crystal; symmetry; case; lab value; functional; remark; result
hafnium tantalum tungsten carbide (HfTa2W3C6); P4mm, no. 99; -; -; PBEsol; -; "DOS within ~0.4 eV of E_F 0.386 states/eV per atom; Hill shear modulus 202.0 GPa; Hill Young's modulus E_H 508.0 GPa; stiffness matrix element C11 618.7 GPa; stiffness matrix element C12 300.6 GPa; stiffness matrix element C13 125.9 GPa"
SnGeSi4; P3m1, no. 156; [0001] axis strained uniaxially by -0.8%; -; SCAN+rVV10; -; DOS within ~0.4 eV of E_F 0.066 states/eV per atom
PdNi2ZnCd2 intermetallic; I4mm, no. 107; -; -; HSE06; -; "DOS within ~0.4 eV of E_F 0.289 states/eV per atom; excess enthalpy over a mechanical mixture of P4/mmm PdNi2Zn3 and P4/mmm PdNi2Cd3 28.88 meV per atom"
scandium niobium tin germanide (Sc4Nb4SnGe3); I4mm, no. 107; -; -; PBEsol; -; "DOS within ~0.4 eV of E_F 0.779 states/eV per atom; highest phonon frequency at q = 0 for the cell used in the calculation 267.1 1/cm"
LaTi2Ir2 intermetallic; Fmmm, no. 69; -; -; HSE06; -; DOS within ~0.4 eV of E_F 0.747 states/eV per atom
potassium selenide (KSe8); I-4m2, no. 119; -; -; MS-B86bl; doubtful: it relaxed to a cell whose proportions differ from the given one's by over 8%; DOS within ~0.4 eV of E_F 0.553 states/eV per atom
Pt3Co; Pm-3m; -; ordered moment 1.64 μB (L1_2 ordered, for Co, bulk, chemically ordered, polarized neutron scattering); vdW-DF2; -; "DOS within ~0.4 eV of E_F 1.333 states/eV per atom; spin polarisation near the Fermi level -43.14 %; maximum local spin moment 1.917 Bohr magnetons"
BaSrCa2Ni4Si4; I4mm, no. 107; -; -; BLYP; -; DOS within ~0.4 eV of E_F 0.689 states/eV per atom
Ti4S5O; C2, no. 5; -; -; AM05+U; doubtful: the cells may be in different spin or electronic states, so their differences needn't come from the stated change; DOS within ~0.4 eV of E_F 0.498 states/eV per atom
La6InAgZn4; I4/mmm; -1.2% uniaxial strain along [001]; -; PBEsol; -; "DOS within ~0.4 eV of E_F 0.957 states/eV per atom; E(ε) − E(0) 0.351 meV per atom; uniaxial stress σ (positive in tension) -0.363 GPa"
nickel molybdenum selenide (NiMo3Se8); R-3, no. 148; -; -; PBEsol; -; "DOS within ~0.4 eV of E_F 0.616 states/eV per atom; spin polarisation near the Fermi level -12.80 %; Hill shear modulus 54.08 GPa; Hill Young's modulus E_H 140.0 GPa; stiffness matrix element C11 181.6 GPa; stiffness matrix element C12 82.48 GPa"
Zr2Ta2CoIrSi4; C222, no. 21; -; -; MGGAC; -; "DOS within ~0.4 eV of E_F 0.676 states/eV per atom; spin polarisation near the Fermi level -0.47 %; maximum local spin moment 1.482 Bohr magnetons"
In2Al2N3As; Pm; -; -; LDA; -; DOS within ~0.4 eV of E_F 0.145 states/eV per atom
Ca2RuIrGaSi; Pmm2, no. 25; -; -; r²SCAN; -; "DOS within ~0.4 eV of E_F 0.332 states/eV per atom; highest phonon frequency at q = 0 for the cell used in the calculation 386.1 1/cm; excess enthalpy over a mechanical mixture of P4mm Ca2Ir2GaSi and P4mm Ca2Ru2GaSi -27.15 meV per atom"
Y4Hf3ZrBi4; C2/m; -; -; PBEsol; -; "DOS within ~0.4 eV of E_F 0.924 states/eV per atom; Hill shear modulus 41.06 GPa; Hill Young's modulus E_H 105.5 GPa; ν_VRH 0.285; isotropic aggregate V_P 3.713 km s⁻¹; transverse sound velocity v_t of the polycrystalline aggregate 2.035 km s⁻¹"
Y3Zn2CdIn6 intermetallic; C2/m, no. 12; [010] axis strained uniaxially by -1%; -; r2SCAN+D3(BJ)-ATM; -; "DOS within ~0.4 eV of E_F 0.325 states/eV per atom; E(ε) − E(0) 0.779 meV per atom; uniaxial stress σ (positive in tension) -1.208 GPa"
TaVIr6Al4 intermetallic; I4/mmm, no. 139; [001] axis strained uniaxially by +2.4%; -; LDA; -; DOS within ~0.4 eV of E_F 0.387 states/eV per atom
gallium antimonide (Ga2Sb); P63/mmc, no. 194; -; -; PBEsol; -; "DOS within ~0.4 eV of E_F 0.349 states/eV per atom; highest phonon frequency at q = 0 for the cell used in the calculation 145.3 1/cm"
Sc3GaN; Pm-3m; -; -; MS1; -; DOS within ~0.4 eV of E_F 0.439 states/eV per atom
In3Ga3As2Bi4; Pmm2, no. 25; with the lattice vectors of In3Ga3As2Sb4; -; r²SCAN; -; DOS within ~0.4 eV of E_F 0.077 states/eV per atom
Hf2VS2Se3Te; Cm, no. 8; -; -; optPBE-vdW; -; "DOS within ~0.4 eV of E_F 0.411 states/eV per atom; spin polarisation near the Fermi level 42.74 %; maximum local spin moment 1.181 Bohr magnetons; excess enthalpy over a mechanical mixture of Cm Hf3S2Se3Te and Cm V3S2Se3Te 39.61 meV per atom"
Pd2AgAu; P2/m; -; -; HSE06; -; "DOS within ~0.4 eV of E_F 0.396 states/eV per atom; highest phonon frequency at q = 0 for the cell used in the calculation 196.0 1/cm"
tantalum vanadium nitride (Ta2VN3); P63/mmc, no. 194; -; -; r2SCAN+SOC; -; DOS within ~0.4 eV of E_F 0.361 states/eV per atom
Nb2VC3; P4/mmm; -; -; OFR2; -; DOS within ~0.4 eV of E_F 0.487 states/eV per atom
Nb2Rh2In intermetallic; I4/mmm, no. 139; -; -; HSE06; doubtful: it relaxed to a cell whose proportions differ from the given one's by over 8%; "DOS within ~0.4 eV of E_F 0.486 states/eV per atom; highest phonon frequency at q = 0 for the cell used in the calculation 277.2 1/cm"
hafnium tungsten nitride (HfW2N3); R32, no. 155; -; -; r²SCAN; -; DOS within ~0.4 eV of E_F 0.351 states/eV per atom
W2Nb2S4TeSe3; Pm, no. 6; -; -; OFR2; -; DOS within ~0.4 eV of E_F 0.382 states/eV per atom
MnPt2Ni2; C2/m; -; -; PBEsol+SOC; -; "DOS within ~0.4 eV of E_F 1.324 states/eV per atom; maximum local spin moment 3.298 Bohr magnetons; magnitude of the largest atomic orbital magnetic moment 0.038 Bohr magnetons"
strontium silver tin phosphide (Sr3Ag2Sn2P4); P-3m1, no. 164; -; -; optB88-vdW; -; DOS within ~0.4 eV of E_F 0.294 states/eV per atom
In6P3Sb2As; C2/m; -; -; HSE06; -; "DOS within ~0.4 eV of E_F 0.363 states/eV per atom; excess enthalpy over a mechanical mixture of C2/m In2PSb and C2/m In2PAs 7.169 meV per atom"
Al6SbAsTe4; C2/m, no. 12; -; -; HSE06; -; "DOS within ~0.4 eV of E_F 0.244 states/eV per atom; excess enthalpy over a mechanical mixture of Immm Al3SbTe2 and Immm Al3AsTe2 2.151 meV per atom"
tantalum vanadium carbide (TaV2C3); P4/nmm, no. 129; -; -; r²SCAN; -; DOS within ~0.4 eV of E_F 0.507 states/eV per atom